DFT results

C2H4(a) → CH2CH(a) + H(a) on the Mo(110) surface with a preadsorbed oxygen density of 8.0 atoms/nm², slab area 1.12 × 10⁻¹⁴ cm² per cell by harmonic transition-state theory on optB88-vdW//rev-vdW-DF2 (remark: the same calculation in rev-vdW-DF2 missed its lab check on clean surfaces' barriers; the layer rearranges into a higher form than its reference, and a lower one may exist; any barrier to entering the layer is left out) -> log10(reaction probability per collision from the gas) at 300 °C, site blocking by the layer ignored -0.3
reaction Ru(dmpd)2* → Ru(CH3C(CH)CHC(CH2)CH3)(dmpd)* + H* on Ru(0001) precovered with 5.0 H per nm², 1.59 nm² cell, dmpd: 2,4-dimethylpentadienyl by harmonic transition-state theory on RPBE//rev-vdW-DF2 (remark: the search may have missed a lower arrangement of the layer; the barrier may be too low, as DFT didn't follow the whole path; any barrier to entering the layer is left out; no saddle, as the path falls straight to the products; may be too fast, as any rise to the separated fragments isn't counted) -> log10(reaction probability per collision from the gas) at 300 °C, site blocking by the layer ignored -19.0